First-principles data

With PBE+D3(BJ), we obtain for 1T-PtSe2 in P-3m1 (+0.75% shear strain between [1-100] and [0001]) a density of electronic states g(E) within roughly 0.2 eV on either side of the Fermi level of 0.245 states/eV per atom, an E_strain of 0.162 meV per atom and a shearing stress (τ) of 0.341 GPa. Calculations on GeHfO2S in P4/mmm, tetragonal with DFT (r2SCAN) yield an electron effective mass m* of 0.18 m0.